Simulation summary

## BeZn3Se4 (space group No. 121), (102)-oriented surface, Se-terminated, with Zn3BeSe2 beneath, from the bulk band edges
HSE06 hybrid DFT results
E_vac − E_CBM: 3.35 eV

## Ag2SrGeF8 (space group No. 10), (101)-oriented surface, F-terminated, with F beneath, from the bulk band edges
HSE06 hybrid DFT results
E_vac − E_CBM: 3.77 eV

## Mg2CoH5 (space group P4/nmm), (201) surface, ending in 2 H (out of CoH4) over half a plane of Mg, CoH2 (out of CoH4) and Mg2H2, from the bulk band edges
r2SCAN meta-GGA results
E_vac − E_CBM: 3.17 eV

## CdMgGe2P4 (space group No. 82), (001)-oriented surface, terminated by a half-occupied layer of P, with MgGe beneath, from the bulk band edges
HSE06 hybrid DFT results
E_vac − E_CBM: 3.68 eV